| Crystal | Symmetry | System | Method | Remark | E_form [eV] |
|---|---|---|---|---|---|
| PdAu6Sn | No. 187 | neutral Au vacancy (VAu) (site 2 of 2), 24-atom cell, from the pure elements | HSE | doubtful: it includes the strain energy of another functional's geometry | 0.54 |
| CuAuSn | No. 216 | neutral Sn on the Au site (SnAu), 24-atom cell, from the pure elements | mBEEF | doubtful: it includes the strain energy of another functional's geometry | 0.12 |
| Na3TeH | No. 221 | neutral H vacancy (VH), 40-atom cell, from the pure elements | HSE | doubtful: it includes the strain energy of another functional's geometry | 1.15 |
| ordered MgBr0.5I1.5 | No. 6 | neutral O interstitial (O_i), 24-atom cell, from the pure elements | DFT-LDA | doubtful: it includes the strain energy of another functional's geometry | -0.59 |
| K2TlCl3 | No. 71 | neutral Cl vacancy (VCl) (site 2 of 2), 30-atom cell, from the pure elements | GGA-PBEsol | - | 3.83 |
| Nb3Sb | Pm-3n | neutral Sb vacancy, 32-atom cell, Sb-rich | r²SCAN | - | 5.64 |
| MgCd4S2Se3 | No. 8 | neutral S vacancy (VS) (next to 4 Cd), 30-atom cell, from the pure elements | vdW-DF3-opt1 | doubtful: it includes the strain energy of another functional's geometry | 3.03 |
| Ga6PAs2Sb3 | No. 8 | neutral interstitial Sb (Sb_i), 36-atom cell, from the pure elements | r²SCAN | doubtful | 3.64 |
| ordered Cs0.75K0.25Cl | No. 65 | neutral Cs on the K site (CsK), 32-atom cell, from the pure elements | r²SCAN | - | -0.14 |
| Ti4Nb4Zn | No. 139 | neutral Zn on the Nb site (ZnNb), 27-atom cell, from the pure elements | HSE | doubtful: it includes the strain energy of another functional's geometry | -0.24 |
| K2SrZn2S4 | No. 12 | neutral interstitial Sr (Sr_i), 27-atom cell, from the pure elements | GGA-PBEsol | - | 0.73 |
| GaAlPSb | No. 156 | neutral P vacancy (VP) (site 2 of 3), 48-atom cell, from the pure elements | r²SCAN | doubtful | 2.84 |
| Al7P3As4 | R3m | neutral Al vacancy (site 1 of 7), 56-atom cell, from the pure elements | DFT-LDA | doubtful: it includes the strain energy of another functional's geometry | 4.33 |
| sodium zinc antimonide | No. 129 | neutral Zn on the Na site (ZnNa), under -1.5% of biaxial strain in the (001) plane, 24-atom cell, from the pure elements | GGA-PBEsol | - | 1.76 |
| HfTi5C3 | C2/m | neutral C vacancy (site 4 of 4), 36-atom cell, from the pure elements | HSE | doubtful: it includes the strain energy of another functional's geometry | 2.75 |
| TaSn4Se10 | No. 164 | neutral Sn vacancy (VSn) (site 2 of 2), 45-atom cell, from the pure elements | r2SCAN+rVV10 | doubtful: it includes the strain energy of another functional's geometry | 2.83 |
| PtBi2Se | No. 166 | neutral Se vacancy (VSe), 28-atom cell, from the pure elements | r2SCAN+SOC | doubtful: it includes the strain energy of another functional's geometry | 0.60 |
| Ba2Au5Ge3 | No. 115 | neutral Au on the Ge site (AuGe) (4-fold site), 30-atom cell, from the pure elements | HSE | doubtful: it includes the strain energy of another functional's geometry | -0.30 |
| Nb3W5 | No. 229 | neutral W on the Nb site (WNb), 32-atom cell, W-rich | OFR2 | doubtful: it includes the strain energy of another functional's geometry | -0.18 |
| In3Ga4AlN8 | No. 6 | neutral interstitial In (In_i), 32-atom cell, from the pure elements | MACE-MPA-0 (machine-learned potential) | - | 5.44 |
| Cd2Zn2S3Te | No. 6 | neutral S vacancy (VS) (site 1 of 3), 32-atom cell, from the pure elements | HSE | doubtful: it includes the strain energy of another functional's geometry | 3.37 |
| Y3PtAl3Si2 | No. 189 | neutral Y on the Al site (YAl), 27-atom cell, from the pure elements | GGA-PBEsol | - | 1.45 |
| MgFeCr4O8 | Imm2 | neutral O vacancy (site 2 of 4), 28-atom cell, from the pure elements | GGA-PBEsol | - | 4.67 |
| SrScPt2In | No. 119 | neutral Pt vacancy (VPt), 25-atom cell, from the pure elements | r2SCAN+SOC | doubtful: it includes the strain energy of another functional's geometry | 2.59 |